Simulation summary

Q: What does hybrid DFT (HSE06) give for rhombohedral GaLaO3 [R-3c]?
A: The lattice parameter along the a axis is 5.530 Å and the lattice constant c is 13.33 Å.
As measured, GaLaO3 (R-3c) has a = 5.579, c = 13.54 Å (high-temperature, LaAlO3 type, high-temperature phase, hexagonal axes).

Q: What does DFT-PBEsol give for barium iron silicide (BaFeSi3) [I4mm]?
A: The lattice parameter along the a axis is 4.242 Å, the lattice constant c is 9.919 Å, the density is 5.163 g cm⁻³, the average nearest-neighbor distance ⟨d_NN⟩ is 2.493 Å and the shortest interatomic distance is 2.333 Å.